Simulation summary

| formula | symmetry | functional | remark | electron effective mass [m_e] |
|---|---|---|---|---|
| Bi2S2Te | R-3m | rVV10 | doubtful | 0.15 |
| BiNbO4 | I41/a | r²SCAN | - | 1.01 |
| Al2TeSSe | Cc | LDA | - | 0.33 |
| HfZrSi2O8 | I-4 | GGA-PBEsol | doubtful | 6.39 |
| YFrO2 | P63/mmc | r²SCAN+D3(BJ) | - | 0.42 |
| Ca6HfO8 | Fm-3m | LDA | - | 0.68 |
| WZn2O4 | C2/c | GGA-PBEsol | - | 0.68 |
| Ca3Y3AsP2S3 | Cm | TASK | doubtful | 0.34 |